SCAN run on hexagonal WMo6C7 (space group P-6m2, hexagonal) finished: DOS near EF (about ±0.4 eV) = 0.201 states/eV per atom
r2SCAN meta-GGA run on YCoGa5 (space group P4/mmm), neutral Ga-on-Y antisite, 28-atom cell finished: DOS near EF (about ±0.4 eV) = 0.366 states/eV per atom